Calculated properties

Calculations on a free-standing (011) film of 4 cation layers cut from polar orthorhombic (Pca21) Hf0.5Zr0.5O2 (polar axis c, Hf and Zr in alternate planes, bare) with one-shot HSE06 on r2SCAN+rVV10 orbitals and geometries (remark: not checked against measurements; it may have no barrier to the lower form; only metastable; the k-mesh can miss a band edge) yield an electron affinity (from the bulk band edge, polarization's positive face) of 1.22 eV and an electron affinity (from the bulk band edge, polarization's negative face) of 1.72 eV.

With one-shot HSE06 on r2SCAN+rVV10 orbitals and geometries, we obtain for a freestanding (-101)-oriented monoclinic HfO2 (P21/c) thin film with a thickness of 8 cation layers (bare slab subjected to a biaxial strain of -3%) (remark: not checked against measurements; the k-mesh can miss a band edge) an electron affinity (from the bulk band edge, mean of both faces) of 1.94 eV.

With one-shot HSE06 on r2SCAN+rVV10 orbitals and geometries, we obtain for a freestanding (111)-oriented ZrO2 thin film 5 cation layers thick, cut from the ferroelectric orthorhombic Pca2_1 phase (polar axis: c, surface substitution: one O by 2 Cl, substitutions per face: 1, cell area: 46 Å²) (remark: not checked against measurements; it may have no barrier to the lower form; only metastable; the k-mesh can miss a band edge) an electron affinity (from the bulk band edge, polarization's positive face) of 2.42 eV and an electron affinity (from the bulk band edge, polarization's negative face) of 4.02 eV.